Within r2SCAN+U, CrOsO4 in P21/c is found to have a density ρ of 8.13 g/cm³, an energy above the convex hull of competing phases of -22 meV atom⁻¹ and a Fermi-level density of states of 0.18 per eV per atom.

BaBiO2I in C2/m was studied in r2SCAN+rVV10, where its density ρ equals 6.81 g/cm³, its energy above the convex hull of competing phases equals 18 meV atom⁻¹ and its atomization energy per atom equals 4.43 eV per atom.